Computed values

Within PW91, Ba$_2$HfPbO$_6$ in P4/mmm, No. 123 (remark: doubtful) is found to have an electron effective mass of 0.27 mₑ.